## BaMg2Sb2 (P-3m1), temperature: 600, doping: 19
scattering in proportion to the density of states in r²SCAN with spin-orbit coupling results
Seebeck coefficient with 10¹⁹ electrons per cm³ at 600 K, with scattering in proportion to the density of states: -365 μV/K
Seebeck coefficient with 10¹⁹ holes per cm³ at 600 K, with scattering in proportion to the density of states: 260 μV/K

## K2AgBi (Cmcm, no. 63), temperature: 600, doping: 19
scattering in proportion to the density of states in PBEsol results
Seebeck coefficient with 10¹⁹ electrons per cm³ at 600 K, with scattering in proportion to the density of states: -126 μV/K
Seebeck coefficient with 10¹⁹ holes per cm³ at 600 K, with scattering in proportion to the density of states: 454 μV/K